Calculated properties

Co$_4$Rh in #187, ruthenium replacing rhodium (Ru$_{Rh}$), 25% Ru doping by r2SCAN → lattice constant a 2.557 Å, lattice constant c 20.30 Å, mean distance from the doped site to its 12 nearest neighbours 2.569 Å, change in volume per atom -0.145 %